* CsTmS2 (P63/mmc): r2SCAN+rVV10 Tm–S nearest-neighbor distance 2.72 Å, Cs–S nearest-neighbor distance 3.44 Å
* Ba2Mg(BO3)2 (R-3m): r2SCAN B–O nearest-neighbor distance 1.39 Å, Mg–O nearest-neighbor distance 2.12 Å, Ba–O nearest-neighbor distance 2.74 Å
* Ti2V2Mn (I4/mmm): r2SCAN shortest V–V bond length 2.49 Å, Ti–Mn nearest-neighbor distance 2.70 Å
* Ba3CrPu2O9 (P-3m1): r2SCAN Cr–O nearest-neighbor distance 2.02 Å, Pu–O nearest-neighbor distance 2.15 Å, Ba–O nearest-neighbor distance 2.93 Å